Calculated properties

chlorinated m-HfO2(-111), Cl areal density 9.2 × 10¹⁴ cm⁻², ligand transfer Cl* + Hdmae → dmae* + HCl (dmae = 2-dimethylaminoethoxide), which hands dmae to a top Hf atom (originally bonded to 4 O and 3 Cl), 1.31 nm^2 surface supercell by ωB97M-V//r2SCAN+rVV10 (remark: not checked against measurements; includes the strain of a crowded layer) => initial-state adsorption energy E_ads (negative values indicate binding) -0.82 eV
gas-phase dissociation GaCl2(OiPr) → GaCl(OiPr) + Cl by CCSD(T)//ωB97X-D3(BJ) (remark: not checked against measurements) => bond dissociation energy at 0 K 4.27 eV
reaction Al(Me-amd)Cl* → AlCl* + Me-amd* on Al-terminated Ni2Al3(10-11), Me-amd: N,N'-dimethylacetamidinate by rev-vdW-DF2 (remark: this method puts whole depositions too far uphill) => reaction energy with each species adsorbed separately 0.08 eV
bare (0001)-oriented Ru, band of the bend of SiH bonded to three Ru (2 modes per cell) at the reacting site after the step SiH3* → SiH2* + H* (earlier: SiH4 dissociates at its bond to H), supercell cross-section 1.0 nm² by rev-vdW-DF2 (remark: not checked against measurements; other bonds also changed, which the equation doesn't show; the product may have lower forms) => infrared intensity per cell for polarization perpendicular to the surface 0.0 km/mol
Rh(cyclo[CCHCHCHCH])(cod) adsorbed on Rh(100), cod: 1,5-cyclooctadiene by optB88-vdW//rev-vdW-DF2 (remark: the same calculation in rev-vdW-DF2 missed its lab check; an adsorbate's ring lies on the surface, and has nearly left its metal) => formation energy with Rh(s), CH4(g) and H2(g) as reference states 10.29 eV
amorphous InZnO_x (In/Zn = 1/1), O atom (bonded to 1 In and 3 Zn; 3.06 Å from the defect) at an O vacancy (charge 0; the missing O was bonded to 3 In; nearest metals In at 2.0 Å, In at 2.3 Å, In at 2.6 Å, Zn at 3.2 Å and Zn at 3.3 Å) by r2SCAN (remark: not checked against measurements; a learned potential made the glass; it may ionize in a larger cell; with the core hole its sign may differ) => initial-state O 1s core-level shift (CLS) from the mean O binding energy in the defect-free film 0.13 eV, initial-state O 1s core-level binding energy shift relative to the same atom in the defect-free structure 0.35 eV
diamond (C), Sn_C-C_i pair, charge -1, Cs symmetry, local vibrational mode: the 2nd highest of 5 found about its light atoms by PBEsol at r2SCAN's lattice (remark: the defect has a further local mode, which wasn't calculated) => vibrational frequency in the harmonic approximation 1628 cm^-1
galena (PbS) [Fm-3m], Er on Pb's site by DD-RSH-CAM + a hydrogenic model with r2SCAN's band mass (remark: spin-orbit coupling matters here, and is left out; this method missed its lab check; 4f levels left out) => (0/+) donor level above the valence band 0.59 eV, (0/+) donor level below the conduction band 0.00 eV